Calculated properties

- hexagonal CoMnGe (space group P6$_3$/mmc), (11$\bar{2}$0) face, 4.0 Å film: DFT-LDA (remark: doubtful: it includes the strain energy of another functional's geometry) surface energy 2.06 J/m2
- PbCl2-type BaCl$_2$, (010) face, 7.0 Å film: PET-MAD-S 1.6 (machine-learned potential) surface energy 0.36 J/m2